Bi4Hf3Zr [Pmmn] by r2SCAN+rVV10 => average volume per atom 25.7 A^3/atom